First-principles data

DFT-HSE06 run on KIBr2 (R-3m, no. 166) finished: energy of formation = -1.01 eV/atom
DFT-PBEsol run on NbMo2Si6 (C222, no. 21) finished: lowest optical phonon at the zone centre (negative if imaginary) = 176.9 cm⁻¹, electron-phonon coupling constant λ = 0.247, electrons' mean free path at 300 K = 7.913 nm
DFT-r2SCAN run on Hf4PbSiAs6 (I-42m, no. 121) finished: lowest optical phonon at the zone centre (negative if imaginary) = 57.93 cm⁻¹
DFT-r2SCAN run on Be2Si2PAs3 (C2, no. 5) finished: energy of formation = -0.34 eV/atom
DFT (LDA) run on Ti2PtNiAl2 (P-6m2, no. 187) finished: density of states within about 0.2 eV of the Fermi level = 0.715 states/eV per atom
DFT-r2SCAN run on PbSi5 (C2/m, no. 12), -1.2% biaxial strain in the (001) plane (remark: without LO-TO splitting) finished: top optical phonon = 505 cm-1
DFT-HSE06 run on AuGeP (P3m1, no. 156) finished: elastic constant C13 = 83.03 GPa, elastic constant C33 = 146.8 GPa, elastic constant C44 = 16.44 GPa, Poisson's ratio (Hill average) = 0.393, longitudinal speed of sound in a polycrystal = 3.761 km/s, transverse speed of sound in a polycrystal = 1.579 km/s
SevenNet-0 (machine-learned potential) run on Pb3CdSe4 (C2/m, no. 12), -1.5% biaxial strain in the (010) plane finished: energy relative to the unstrained cell = 2.829 meV/atom, mean in-plane stress, positive in tension = -1.104 GPa
r2SCAN+D3(BJ) run on rock salt mercury(II) oxide finished: mean distance to the nearest neighbour = 2.429 Å, lattice constant a = 4.857 Å, shortest distance from Hg to another atom = 2.429 Å
DFT-r2SCAN run on InAl3Sb4 (Pmm2, no. 25) (remark: without LO-TO splitting) finished: top optical phonon = 330 cm-1
BEEF-vdW run on TiMoS3Se (P3m1, no. 156) finished: energy of formation = -0.98 eV/atom
DFT-r2SCAN run on NaAlVO4 (I-4, no. 82) finished: lattice constant a = 5.169 Å, lattice constant c = 7.563 Å, density = 2.711 g/cm³, mean distance to the nearest neighbour = 1.846 Å